r²SCAN predicts that O_i point defect near the interface of a-Al2O3 on a-SiO2 (host a-Al2O3, depth from interface 2: 0.9 Å, bonded neighbors: 4 Al at q = +2, 4 Al at q = -2) (remark: one site in one model; shallow levels aren't counted; a charge that is stable in HSE06 wasn't tried in r2SCAN; the defect moves or rebonds away from this site) has a stable charge state q at EF = EV (amorphous Al2O3) of 0.00 e and a stable charge state at the CBM of amorphous Al2O3 of -2 e.